[DFT-HSE06] vanadium thallium fluoride (VTl2F4) (space group I4/mmm): lowest zone-center optical phonon frequency (negative if imaginary) = 27.36 cm⁻¹
[PET-OMat-S (machine-learned potential)] CoPdNi4 intermetallic (space group P3m1), +2.4% uniaxial strain along [11-20], other dimensions held: lowest zone-center optical phonon frequency (negative if imaginary) = 62.24 cm⁻¹
[DFT-r2SCAN] PdAu2Zn2 intermetallic (space group R-3m), -1.5% biaxial strain in the (0001) plane, other dimensions held: lowest zone-center optical phonon frequency (negative if imaginary) = 100.8 cm⁻¹
[PET-OMAD-S (machine-learned potential)] Ag2ZnSnS2Te2 (space group Fmm2): lowest zone-center optical phonon frequency (negative if imaginary) = 37.56 cm⁻¹
[DFT-PBEsol] CrB-type ScSi (space group Cmcm), -1% uniaxial strain along [010]: lowest zone-center optical phonon frequency (negative if imaginary) = 190.6 cm⁻¹
[DFT-r2SCAN] FeB-type HfSi (space group Pnma), at 2.5 GPa: lowest zone-center optical phonon frequency (negative if imaginary) = 114.0 cm⁻¹
[DFT-HSE06] Pb2Sn2Se2STe (space group Cm), +1% biaxial strain in the (001) plane (remark: doubtful: the cells may differ in a second way, such as a distortion that only some of them made, so their differences needn't come from the stated change): lowest zone-center optical phonon frequency (negative if imaginary) = -52.83 cm⁻¹
[HSE12s] V5Fe intermetallic (space group P4/mmm): lowest zone-center optical phonon frequency (negative if imaginary) = 79.33 cm⁻¹
[SevenNet-0+D3(BJ) (machine-learned potential)] HfSnGe2O8 (space group Cm): lowest zone-center optical phonon frequency (negative if imaginary) = 82.31 cm⁻¹
[DFT-r2SCAN] Sb2O5 (space group Fdd2): lowest zone-center optical phonon frequency (negative if imaginary) = 84.16 cm⁻¹, mean high-frequency relative permittivity = 3.903, mean long-wavelength refractive index = 1.976; vs expt.: Sb2O5 (C2/c): refractive index 2 (at 589 nm)
[PBE0] cesium rubidium gold fluoride (CsRb2AuF4) (space group Imm2): lowest zone-center optical phonon frequency (negative if imaginary) = -178.7 cm⁻¹
[DFT-HSE06] PdPt2Bi2 intermetallic (space group R-3m), +2% biaxial strain in the (0001) plane: lowest zone-center optical phonon frequency (negative if imaginary) = 66.20 cm⁻¹
[DFT-PBEsol] Al4P3As (space group P-4m2), +0.8% uniaxial strain along [100]: lowest zone-center optical phonon frequency (negative if imaginary) = 92.31 cm⁻¹, isotropic average of the lattice thermal conductivity tensor at 300 K = 41.20 W/mK, phonon thermal conductivity κph in the plane normal to c at 300 K = 46.78 W/mK, c-axis κ_lat at 300 K = 30.04 W/mK, average κL at 300 K (isotopically pure) = 41.20 W/mK
[DFT-PBEsol] HfNb2Au9 (space group P-3m1), on the lattice of Nb2VAu9 (remark: doubtful: a missing or small moment may come from starting with too little spin, or none): lowest zone-center optical phonon frequency (negative if imaginary) = 12.42 cm⁻¹
[DFT-r2SCAN] cubic SrCl2: lowest zone-center optical phonon frequency (negative if imaginary) = 140.8 cm⁻¹, isotropic average of the lattice thermal conductivity tensor at 300 K = 2.901 W/mK, average κL at 300 K (isotopically pure) = 2.924 W/mK; vs expt.: thermal conductivity 2.2074 W/(m K) (ceramic, 299.01 K, hot pressed with 3 vol% TiO2, corrected for TiO2 and radiation, radial heat flow)
[DFT-r2SCAN] potassium tantalum niobium oxide (K2TaNbO6) (space group Imm2), +1% biaxial strain in the (010) plane: lowest zone-center optical phonon frequency (negative if imaginary) = 121.4 cm⁻¹, mean high-frequency relative permittivity = 4.747, mean long-wavelength refractive index = 2.179; vs expt.: KTa0.5Nb0.5O3 (alloy): refractive index 2.275 (film, at 488 nm)